Formula & Space group & Case & Theory & Result \\
\hline
MgSc2Rh & P4/mmm & at the lattice parameters of MgSc2Co & DFT (LDA) & density of states N(E) averaged over approximately E_F ± 0.2 eV 0.676 states/eV per atom \\
Ag2SnTiTe4 & Fmm2 & - & vdW-DF2 & volume per atom 37.3 Å^3/atom \\